DFT results

r²SCAN+rVV10 predicts that a TaSb2(001) (C2/m)/SrTiO3(100) (Pm-3m) stack has a d_min (film–substrate) of 2.05 Å and an interfacial dipole of 0.00 eV.

r²SCAN+rVV10 predicts that a Zr5Si3(10-11) (P63/mcm)/RbHoSe2(10-14) (R-3m) stack has a d_min (film–substrate) of 2.67 Å and an interfacial dipole of 0.72 eV.

r²SCAN+rVV10 predicts that I4/mcm CuAl2(101) on P-3m1 SrZn2P2(10-11) has a d_min (film–substrate) of 2.38 Å and an interfacial dipole of 1.48 eV.

r²SCAN+rVV10 predicts that a TaRu(110) (P4/mmm)/Y6WO12(10-11) (R-3) stack has a d_min (film–substrate) of 1.90 Å and an interfacial dipole of 3.52 eV.

r²SCAN+rVV10 gives an AlGaAs2(001) (P-4m2) [zincblende (100)]/MgGeP2(001) (I-42d) stack a d_min (film–substrate) of 2.34 Å.

r²SCAN+rVV10 gives Fm-3m YSe(100) on I4/mmm BaO2(001) a d_min (film–substrate) of 1.90 Å and an interfacial dipole of -1.46 eV.

r²SCAN+rVV10 gives a TiTe2(0001) (P-3m1)/PbO(100) (Pbcm) stack a d_min (film–substrate) of 3.72 Å and an interfacial dipole of 0.33 eV.

r²SCAN+rVV10 predicts that a Tb(10-11) (P63/mmc)/MgB4(100) (Pnma) stack has a d_min (film–substrate) of 2.48 Å.

r²SCAN+rVV10 gives a TaNi3(001) (Pmmn)/AlF3(10-11) (R-3c) stack a d_min (film–substrate) of 1.95 Å and an interfacial dipole of -2.32 eV.

r²SCAN+rVV10 gives a Mn2Au(001) (I4/mmm)/Cr3Si(100) (Pm-3n) stack a d_min (film–substrate) of 2.52 Å and a ΔΦ (Mn2Au relative to Cr3Si) of -0.28 eV.

r²SCAN+rVV10 gives a SrCuAs(10-10) (P63/mmc)/BaAu2P4(001) (Fddd) stack a d_min (film–substrate) of 2.19 Å.

r²SCAN+rVV10 predicts that Pbca PdS2(001) on F-43m GaP(100) has a d_min (film–substrate) of 2.28 Å and an interfacial dipole of -1.35 eV.

r²SCAN+rVV10 predicts that I41/amd Mo2N(001) on P4/nmm PrOBr(001) has a d_min (film–substrate) of 2.82 Å and an interfacial dipole of 0.40 eV.

r²SCAN+rVV10 gives a PrMg(110) (Pm-3m)/In6S7(101) (P21/m) stack a d_min (film–substrate) of 2.55 Å and an interfacial dipole of -1.08 eV.

r²SCAN+rVV10 gives Pm-3m LuMg(100) on 4H SiC(11-20) a d_min (film–substrate) of 2.23 Å and an interfacial dipole of -1.98 eV.

r²SCAN+rVV10 predicts that a ZrIr3(100) (Pm-3m)/Ca4P2O(001) (I4/mmm) stack has a d_min (film–substrate) of 2.46 Å and an interfacial dipole of 2.98 eV.

r²SCAN+rVV10 gives a HfSi(001) (Pnma)/YTaO4(010) (P2/c) stack a d_min (film–substrate) of 2.11 Å and an interfacial dipole of 0.42 eV.

r²SCAN+rVV10 gives Fm-3m TaC(100) on P21/c Ba3As14(001) a d_min (film–substrate) of 2.70 Å and an interfacial dipole of -1.73 eV.

r²SCAN+rVV10 predicts that C2/m TaSb2(001) on P21/c GeS2(001) has a d_min (film–substrate) of 2.31 Å and an interfacial dipole of -1.53 eV.

r²SCAN+rVV10 predicts that a NdCd(100) (Pm-3m)/Ba4As2O(001) (I4/mmm) stack has a d_min (film–substrate) of 2.60 Å and an interfacial dipole of 2.01 eV.

r²SCAN+rVV10 gives a NbSe2(0001) (P63/mmc)/6H SiC(0001)B stack a d_min (film–substrate) of 2.32 Å and an interfacial dipole of 0.77 eV.

r²SCAN+rVV10 predicts that Im-3m K(110) on P63/mmc InGaO3(0001) has a d_min (film–substrate) of 2.53 Å and an interfacial dipole of -1.97 eV.

r²SCAN+rVV10 gives a MgSc2S4(110) (Fd-3m)/C(110) (Fd-3m) stack a d_min (film–substrate) of 1.84 Å.

r²SCAN+rVV10 predicts that a HoRh(100) (Pm-3m)/AlSb(110) (F-43m) stack has a d_min (film–substrate) of 2.38 Å and an interfacial dipole of -0.43 eV.

r²SCAN+rVV10 predicts that R-3m Y2C(10-14) on Pmc21 AlInN2(110) [wurtzite (10-10)] has a d_min (film–substrate) of 2.11 Å and an interfacial dipole of -0.77 eV.

r²SCAN+rVV10 gives Fd-3m C(100) on C2/m MnPS3(001) a d_min (film–substrate) of 3.31 Å.

r²SCAN+rVV10 gives a Ta5Ge3(110) (I4/mcm)/MgPdF6(01-12) (R-3) stack a d_min (film–substrate) of 1.94 Å and an interfacial dipole of -3.42 eV.

r²SCAN+rVV10 gives a TiAl(110) (P4/mmm)/TaN(11-20) (P-62m) stack a d_min (film–substrate) of 1.92 Å.

r²SCAN+rVV10 gives a Ta2Si(211) (I4/mcm)/InSb(110) (F-43m) stack a d_min (film–substrate) of 2.70 Å and an interfacial dipole of 0.26 eV.

r²SCAN+rVV10 gives P4/nmm Ba2OTe(001) on Ia-3 In2O3(100) a d_min (film–substrate) of 2.38 Å.

r²SCAN+rVV10 gives a Hf5Te4(100) (I4/m)/LaAlO3(110) (Pm-3m) stack a d_min (film–substrate) of 2.10 Å and an interfacial dipole of 0.85 eV.

r²SCAN+rVV10 predicts that a ZnSe(110) (F-43m)/SrTa4O11(11-20) (P6322) stack has a d_min (film–substrate) of 1.88 Å.